{"compound": "Nb at the Σ5 (310)[001] symmetric tilt grain boundary in bcc Mo", "system": "one solute atom per 0.78 nm²", "method": "r²SCAN", "remark": "this method missed its lab check", "min E_seg vs. substitutional solute in bulk Mo (E_seg < 0: segregation favored) [eV]": -0.09}